First-principles data

HfTaIn4 (P4/mmm)
functional: rev-vdW-DF2
remark: doubtful: it includes the strain energy of another functional's geometry
enthalpy of mixing ΔH_mix from the P4/mmm end members HfIn2 and TaIn2: -6.725 meV per atom